tetragonal zircon BiVO4 in I41/amd; r2SCANh; total magnetic moment per atom 0.00 Bohr magnetons per atom
Mg2AlGe2P5 in C222_1; G0W0 with the Wannier-Mott model (from r2SCAN) (remark: with the binding by the Wannier-Mott model); lowest G₀W₀-BSE excitation energy at Q = 0 2.45 eV
Cs2Y3BO4N2 in R-3m; r2SCAN0; calculated E_g (direct) 4.35 eV; ρ_calc 5.22 g/cm3; energy above the convex hull of competing phases 74 meV/atom
PrRhGe2 in Cmcm; r²SCAN; volume 20.3 Å³ per atom
AgAl12O18 in P2/m; r²SCAN; ΔE_f -3.08 eV/atom
Sr3Cl2F4 in I4/mmm; r2SCAN+U, scaled to measurement; r²SCAN+U emission energy E_em of Mn²⁺ 2.44 eV
Sr2Si5N8 in Cc; r2SCAN+rVV10; ρ_calc 3.82 g/cm3; energy above the convex hull of competing phases 13 meV/atom; cohesive energy (E_coh) 5.87 eV/atom
Cu2SiS3 in Cmc21; r²SCAN; ΔE_f -0.52 eV/atom
Ta2SbSe2 in P2_1/m; r2SCAN+rVV10; ΔE_f -0.64 eV/atom
LiMg2AlS4 in Pmn21; r²SCAN; total magnetic moment per atom 0.00 Bohr magnetons per atom
Sc2Zr4GeSe12 in C2/m; r²SCAN; bulk modulus K 35 GPa
TlCuSc2S4 in P2/m; r2SCAN+rVV10; shear modulus G 38 GPa; Young's modulus 96 GPa
BeCN2 in Cmc21, neutral Be vacancy, Be-rich; r²SCAN; formation enthalpy 6.48 eV
Mg2HfO4 in I4/mmm; HSE06; total magnetic moment per atom 0.00 Bohr magnetons per atom
Ag15Al7Cm[BO3(OH)](BO4)7 in P1; r²SCAN; volume 10.9 Å³ per atom
molybdenum(IV) selenide in P31m; r2SCAN+rVV10; calculated VBM–CBM gap 0.58 eV; vs lab value: MoSe2 (P63/mmc): band gap 1.09 eV (indirect)